YVO3 (space group P6_3cm), at 300 kelvin; r2SCAN+U; upper cut-off frequency enclosing 50% of the integrated spectral thermal conductivity κ(ω) for 100 nm grains 94 1/cm; upper cut-off frequency enclosing 90% of the integrated spectral thermal conductivity κ(ω) for 100 nm grains 194 1/cm
Ca10(PO4)6S (space group P-3), at 300 kelvin; r2SCAN meta-GGA; upper cut-off frequency enclosing 50% of the integrated spectral thermal conductivity κ(ω) for 100 nm grains 90 1/cm; upper cut-off frequency enclosing 90% of the integrated spectral thermal conductivity κ(ω) for 100 nm grains 244 1/cm
LaBS3 (space group Pna2_1), at 300 kelvin; r2SCAN meta-GGA; upper cut-off frequency enclosing 50% of the integrated spectral thermal conductivity κ(ω) for 100 nm grains 46 1/cm; upper cut-off frequency enclosing 90% of the integrated spectral thermal conductivity κ(ω) for 100 nm grains 117 1/cm
Mn5SnO12 (space group C2/m), at 300 kelvin; r2SCAN+U+rVV10; upper cut-off frequency enclosing 50% of the integrated spectral thermal conductivity κ(ω) for 100 nm grains 171 1/cm; upper cut-off frequency enclosing 90% of the integrated spectral thermal conductivity κ(ω) for 100 nm grains 328 1/cm
KAu(IO3)4 (space group P1), at 300 kelvin; r2SCAN meta-GGA; upper cut-off frequency enclosing 50% of the integrated spectral thermal conductivity κ(ω) for 100 nm grains 31 1/cm; upper cut-off frequency enclosing 90% of the integrated spectral thermal conductivity κ(ω) for 100 nm grains 182 1/cm
scheelite-type EuVO4, at 300 kelvin; r2SCAN meta-GGA; upper cut-off frequency enclosing 50% of the integrated spectral thermal conductivity κ(ω) for 100 nm grains 82 1/cm; upper cut-off frequency enclosing 90% of the integrated spectral thermal conductivity κ(ω) for 100 nm grains 274 1/cm
Ba2ScHO3 (space group I4mm), at 300 K; r2SCAN meta-GGA; upper cut-off frequency enclosing 50% of the integrated spectral thermal conductivity κ(ω) for 100 nm grains 67 1/cm; upper cut-off frequency enclosing 90% of the integrated spectral thermal conductivity κ(ω) for 100 nm grains 340 1/cm
HfNiGe (space group F-43m), at 600 kelvin; r2SCAN meta-GGA; upper cut-off frequency enclosing 50% of the integrated spectral thermal conductivity κ(ω) for 100 nm grains 80 1/cm; upper cut-off frequency enclosing 90% of the integrated spectral thermal conductivity κ(ω) for 100 nm grains 141 1/cm
Ba3AlHO4 (space group Pnma), at 300 kelvin; r2SCAN meta-GGA; upper cut-off frequency enclosing 50% of the integrated spectral thermal conductivity κ(ω) for 100 nm grains 49 1/cm; upper cut-off frequency enclosing 90% of the integrated spectral thermal conductivity κ(ω) for 100 nm grains 203 1/cm
NaLiNb2Se4 (space group P-3m1), at 300 kelvin; r2SCAN meta-GGA; upper cut-off frequency enclosing 50% of the integrated spectral thermal conductivity κ(ω) for 100 nm grains 100 1/cm; upper cut-off frequency enclosing 90% of the integrated spectral thermal conductivity κ(ω) for 100 nm grains 148 1/cm
NaBa2AgO4 (space group P4/mmm), at 300 kelvin; r2SCAN meta-GGA; upper cut-off frequency enclosing 50% of the integrated spectral thermal conductivity κ(ω) for 100 nm grains 78 1/cm; upper cut-off frequency enclosing 90% of the integrated spectral thermal conductivity κ(ω) for 100 nm grains 278 1/cm
MnAlCrO4 (space group Imma), at 600 kelvin; r2SCAN+U; upper cut-off frequency enclosing 50% of the integrated spectral thermal conductivity κ(ω) for 100 nm grains 116 1/cm; upper cut-off frequency enclosing 90% of the integrated spectral thermal conductivity κ(ω) for 100 nm grains 322 1/cm